* orthorhombic YRuIrB2 (space group F222): DFT (PBE) rigidity modulus 51.3 GPa, elastic modulus 141 GPa
* rhombohedral FeB2O4 (space group R-3): r2SCAN+U rigidity modulus 90 GPa, elastic modulus 238 GPa
* monoclinic Li2NiAl2O5 (space group Cm): DFT (r2SCAN) rigidity modulus 127 GPa, elastic modulus 308 GPa
* rhombohedral Au4Ti5N4 (space group R-3m): DFT (r2SCAN) rigidity modulus 76.3 GPa, elastic modulus 203 GPa
* triclinic PtRhF6 (space group P-1): DFT (r2SCAN) rigidity modulus 26 GPa, elastic modulus 68 GPa
* Lu3Pt4 (space group R-3): DFT (PBE) rigidity modulus 32.3 GPa, elastic modulus 89 GPa
* tetragonal CsAuC2 (space group P4/mmm): r2SCAN+rVV10 rigidity modulus 16 GPa, elastic modulus 41 GPa
* orthorhombic NaO3 (space group Pmmn): r2SCAN+rVV10 rigidity modulus 8 GPa, elastic modulus 21 GPa
* tetragonal ErFe2B2 (space group I4/mmm): DFT (PBE) rigidity modulus 88.3 GPa, elastic modulus 214 GPa
* monoclinic Pb2O3 (space group P21/c): r2SCAN+rVV10 rigidity modulus 39 GPa, elastic modulus 101 GPa
* Li2PdO2 (space group Immm): r2SCAN+rVV10 rigidity modulus 49 GPa, elastic modulus 127 GPa
* monoclinic LaTaO4 (space group C2/c): DFT (r2SCAN) rigidity modulus 60 GPa, elastic modulus 157 GPa